Computed values

## hexagonal CuPdLa2Ge2 in P-6m2, pressure: 6 GPa
GGA-PBEsol results
softest optical mode frequency at q = 0 (negative if unstable): -36.11 cm^-1

## tetragonal Pt8Ta in I4/mmm, -1.6% [100] uniaxial strain
vdW-DF2 results
cell volume per atom: 17.3 Å^3/atom

## half-Heusler BiIrHf
r²SCAN results
ΔH_f: -0.70 eV per atom

## orthorhombic CSe in Pnma, pressure: 1.5 GPa
r2SCAN+D3(BJ) results
remark: doubtful
softest optical mode frequency at q = 0 (negative if unstable): -39.88 cm^-1

## orthorhombic TaSi2 in Cmcm
CHGNet 0.3.0 (machine-learned potential) results
softest optical mode frequency at q = 0 (negative if unstable): 48.59 cm^-1

## orthorhombic Cu2MgSiSe4 in Pmn21, [010], [100] shear strain component = +6.75%
GGA-PBEsol results
ΔE vs. the undeformed cell: 6.633 meV atom⁻¹
σ_shear: 1.462 GPa

## orthorhombic AuMgRbSe2 in Cmme, lattice parameters set to RbMgAuTe2 values
SOGGA results
calculated smallest valence-to-conduction band gap at the same k-point: 1.758 eV

## LuBiO3 in R-3, at 2 GPa
GGA-PBEsol results
cell volume per atom: 14.4 Å^3/atom

## HfTiNbSn in P4mm
GGA-PBEsol results
softest optical mode frequency at q = 0 (negative if unstable): 126.4 cm^-1

## rhombohedral Cd8S3Se5 in R3m
HSE results
cell volume per atom: 27.6 Å^3/atom

## cubic GaMn in P213
r²SCAN results
remark: without LO-TO splitting
highest-frequency Γ mode without LO–TO splitting: 249 cm^-1

## K3TaSeTe3 in R3m, +1.6% uniaxial strain along [1-100]
GGA-PBEsol results
cell volume per atom: 36.1 Å^3/atom